{"formula": "4H-SiC", "sg": "P63mc", "case": "Sc on Si's site next to interstitial O, 4H polytype, charge 0, spin 1/2, on the quasi-cubic site of Si, about Cs symmetry, nucleus: C with 1 O at 1.36 Å, 2 Si at 1.83 Å and 1 Sc at 2.42 Å, with the most spin", "xc": "DD-PBE0 on HSE06 geometries", "isotropic ¹³C hyperfine coupling constant [MHz]": 60.0, "dipolar ¹³C hyperfine coupling constant T (A∥ = a_iso + 2T) [MHz]": 59.1, "Voronoi spin population of the atom [electrons]": 0.591}
{"formula": "diamond (C)", "case": "Mg_C-B_C, charge +1, spin 1, about C3v symmetry, nucleus: C with 4 C at 1.53 to 1.55 Å, 2.34 Å from the atom with the most spin, mean of 3 alike", "xc": "r²SCAN on HSE06 geometries", "remark": "in a test radical the isotropic part was over 25% off the all-electron value", "isotropic ¹³C hyperfine coupling constant [MHz]": 12.7, "dipolar ¹³C hyperfine coupling constant T (A∥ = a_iso + 2T) [MHz]": 2.54}